α-cristobalite SiO2(101) with 2.4 OSiMe3 and 2.4 OH per nm², O atom (in O2S; bonded to S, and to Si of the surface) of reacted SO2 (turned into CH3O2S (with CH3 from the slab, on Si)), coverage 0.61 per nm² / r2SCAN+rVV10 (remark: one of several forms of this termination; other products may be lower) / length of the O–S bond: 1.63 Å / length of the O-Si bond to the substrate: 1.68 Å / vertical position with respect to the top non-H surface atom prior to adsorption: -0.9 Å